Q: What does r2SCAN+U give for PrYO3 (Pnma) (remark: 4f moments left out)?
A: The net magnetic moment μ is 0.00 Bohr magnetons per atom.

Task: estimate the r2SCAN+U result for Fe3O4 (Cmcm).
Answer: net magnetic moment μ 0.00 Bohr magnetons per atom
As measured, Fe3O4 (Fd-3m) has a saturation moment per atom of 0.6 μB (0 K).

Task: estimate the r2SCAN meta-GGA result for Hg2BeTe3 (Cmc21).
Answer: net magnetic moment μ 0.00 Bohr magnetons per atom

Q: What does HSE06 hybrid DFT give for CrDy3S6 (Pnnm) (remark: 4f moments left out; the magnetic order is undecided)?
A: The net magnetic moment μ is 0.30 Bohr magnetons per atom.

Q: What does r2SCANh give for Ca4Ge3O10 (Cmce)?
A: The net magnetic moment μ is 0.00 Bohr magnetons per atom.

Task: estimate the r2SCAN+rVV10 result for CoSbS (P213).
Answer: net magnetic moment μ 0.00 Bohr magnetons per atom

Task: estimate the r2SCAN meta-GGA result for Li5PS (P4/mmm).
Answer: net magnetic moment μ 0.00 Bohr magnetons per atom

Q: What does r2SCAN meta-GGA give for Ba2O5S (C2/m)?
A: The net magnetic moment μ is 0.00 Bohr magnetons per atom.